| Crystal | Symmetry | Theory | Remark | Result |
|---|---|---|---|---|
| hexagonal Y<sub>5</sub>Sn<sub>3</sub> | P6<sub>3</sub>/mcm | r2SCAN meta-GGA | - | V<sub>zz</sub> at the Sn nucleus 11.2 ×10²¹ V/m²; EFG asymmetry parameter η at the Sn site 0.03 |
| tetragonal Fe<sub>4</sub>Al<sub>3</sub>Si | P4/mmm | r2SCAN meta-GGA | - | CIE L* 74; redness (a*) 1; CIE 1976 b* coordinate 2; CIELAB chroma 3 |
| tetragonal BaRhInGe | P4/nmm | r2SCAN meta-GGA | - | unscreened Drude plasma frequency ħω_p 4.62 eV; smallest principal Drude plasma energy ħω_p 0.98 eV; lowest plasmon energy 10.64 eV; localised surface plasmon Q factor (−ε<sub>1</sub>/ε<sub>2</sub>) for 633 nm light 0.54; total solar absorptance of an opaque surface 41 %; luminous transmittance T<sub>lum</sub> for a 10 nm thin film 42 % |
| Sr2OSe | P21/c | r²SCAN+rVV10 | - | cell volume per atom 24.2 Å^3/atom |
| monoclinic BaCa(HPO<sub>4</sub>)<sub>2</sub> | P2<sub>1</sub>/c | r2SCAN meta-GGA | - | mean Bader charge on barium atoms 1.71 e; mean Bader charge on calcium atoms 1.68 e; mean Bader charge on hydrogen atoms 0.66 e; mean Bader charge on phosphorus atoms 3.86 e; mean Bader charge on oxygen atoms -1.55 e |
| monoclinic KInPu<sub>2</sub>Cl<sub>8</sub> | P2/m | r²SCAN+rVV10 | - | ΔH<sub>f</sub> -2.20 eV/atom |
| triclinic CaNpO<sub>2</sub>(SeO<sub>3</sub>)<sub>2</sub> | P-1 | r²SCAN+U | - | V<sub>zz</sub> at the Ca nucleus 2.62 ×10²¹ V/m²; EFG asymmetry parameter η at the Ca site 0.89; absolute value of the nuclear quadrupole coupling constant of calcium 2.58 MHz; highest pure quadrupole resonance frequency of calcium 0.507 MHz |
| LaTa2O6 | C2/m | r2SCAN meta-GGA | - | elastic modulus c<sub>11</sub> 182 GPa; elastic modulus c<sub>12</sub> 56.4 GPa; elastic modulus c<sub>13</sub> 102 GPa; elastic modulus c<sub>22</sub> 444 GPa; elastic modulus c<sub>23</sub> 84.5 GPa; elastic modulus c<sub>33</sub> 242 GPa |
| LiB | P63/mmc | r2SCAN meta-GGA | - | plasma energy ħω_p 4.91 eV; v<sub>F</sub>,rms 7.53 ×10⁵ m/s; ρλ 17.5 ×10⁻¹⁶ Ω m²; minimum plasma energy ħω_p 2.56 eV; plasma frequency along the direction where it is highest 7.71 eV; ρ × λ (best axis) 7.23 ×10⁻¹⁶ Ω m² |
| monoclinic Nb<sub>3</sub>O<sub>5</sub> | Cc | HSE06 hybrid DFT | - | computed band gap E<sub>g</sub> 0.74 eV |
| triclinic Cu<sub>2</sub>MgMn<sub>4</sub>(PO<sub>4</sub>)<sub>6</sub> | P1 | r²SCAN+U | - | hole mass m<sub>h</sub> at 16 degrees from [011] 3.4 mₑ; hole mass m<sub>h</sub> at 21 degrees from [01−1] 14 mₑ; hole effective mass at 17° from the a* axis 26 mₑ |
| orthorhombic Ca<sub>2</sub>Pd<sub>2</sub>As | Immm | r2SCAN meta-GGA | - | spectral extent of optical hyperbolicity 1.15 eV; absorptive part ε<sub>2</sub> of the interband dielectric function averaged from 800 to 2500 nm 8.6 |
| rhombohedral SrRh<sub>2</sub>PdGa<sub>4</sub> | R-3m | r2SCAN meta-GGA | - | C<sub>abs</sub>/V of a small sphere in water (400–700 nm) 25 μm²/μm³; C<sub>abs</sub>/V of a small sphere in water (700–1350 nm) 5.2 μm²/μm³ |
| monoclinic La<sub>6</sub>Sn<sub>2</sub>SbTe<sub>3</sub> | C2/m | r²SCAN+rVV10 | - | ΔH<sub>f</sub> -1.53 eV/atom |
| monoclinic Ba<sub>3</sub>CuIn<sub>2</sub> | C2/c | r2SCAN meta-GGA | - | orbital-resolved DOS at E<sub>F</sub> for Ba 5d (eV⁻¹ per Ba atom) 0.76; orbital-resolved DOS at E<sub>F</sub> for Cu 3d (eV⁻¹ per Cu atom) 0.086; orbital-resolved DOS at E<sub>F</sub> for In 5s (eV⁻¹ per In atom) 0.018; orbital-resolved DOS at E<sub>F</sub> for In 5p (eV⁻¹ per In atom) 0.86 |
| rhombohedral Rb<sub>3</sub>CeSm<sub>3</sub>S<sub>8</sub> | R-3m | r²SCAN+rVV10 shifted to the HSE06 gap | 4f levels left out | computed absorption onset energy minus bandgap 0.24 eV; lowest photon energy with direct absorption coefficient α<sub>dir</sub> ≥ 10 μm⁻¹ 3.11 eV; direct-transition absorption coefficient α(589 nm) 0.00 per μm; ideal solar cell efficiency for a 0.5 μm thick absorber with direct absorption only 7.7 % |